First-principles data

Calculations on the neutral point defect v<sub>Cl</sub> in vacancy-ordered double perovskite potassium hexachlorotitanate(IV) in Fm-3m (relative to the pure elements, supercell of 36 atoms) with SevenNet-l3i5 (machine-learned potential) yield a formation energy of 1.49 eV.
With rVV10, we obtain for the neutral point defect v<sub>Pd</sub> in 1T-palladium diselenide (Se-rich case, periodic cell with 27 atoms) a formation energy of 1.39 eV.
Calculations on the neutral point defect Mg<sub>i</sub> in Al<sub>3</sub>Mg<sub>9</sub>Ba in P-1 (relative to the pure elements, supercell of 26 atoms) with PBEsol yield a formation energy of 1.50 eV.
Calculations on the neutral point defect v<sub>O</sub> (site 1 of 2) in Zr<sub>2</sub>O in P-31m (Zr-rich case, periodic cell with 27 atoms) with r²SCAN+SOC yield a formation energy of 0.07 eV.
With HSE06, we obtain for the neutral point defect Rh<sub>Ti</sub> in Rh<sub>2</sub>TiSi in I4/mmm (relative to the pure elements, supercell of 32 atoms) (remark: doubtful: it includes the strain energy of another functional's geometry) a formation energy of 1.87 eV.
With PET-OMat-S (machine-learned potential), we obtain for the neutral point defect He<sub>i</sub> in ordered CdS<sub>0.5</sub>Se<sub>0.5</sub> in I-42d (relative to the pure elements, supercell of 40 atoms) a formation energy of 0.53 eV.
With PET-OMat-S (machine-learned potential), we obtain for the neutral point defect v<sub>Co</sub> (11-fold site) in Pd<sub>2</sub>Co<sub>2</sub>Ti<sub>3</sub>As<sub>4</sub> in Pm (relative to the pure elements, supercell of 33 atoms) a formation energy of 1.00 eV.
With r²SCAN+rVV10, we obtain for the neutral point defect H<sub>i</sub> in MnCs<sub>2</sub>F<sub>2</sub>Cl<sub>4</sub> in I4/mmm (relative to the pure elements, supercell of 36 atoms) (remark: doubtful: it includes the strain energy of another functional's geometry) a formation energy of 2.06 eV.
Calculations on a neutral Nb-on-Ti antisite in Ti4Nb4Rh in I4/mmm (27-atom cell, from the pure elements) with OFR2 (remark: doubtful: it includes the strain energy of another functional's geometry) yield a formation energy of 0.02 eV.
With PBEsol, we obtain for the neutral point defect v<sub>Cu</sub> in CuPdSc<sub>2</sub> in Fm-3m (relative to the pure elements, supercell of 32 atoms) a formation energy of 0.99 eV.
Calculations on a neutral Se-on-Pt antisite (next to 6 S) in PtSSe in P3m1 (36-atom cell, from the pure elements) with rev-vdW-DF2 yield a formation energy of 1.93 eV.
Calculations on a neutral Ag-on-Te antisite in Ag2ZnSnS2Te2 in Fmm2 (32-atom cell, from the pure elements) with PBEsol yield a formation energy of 1.36 eV.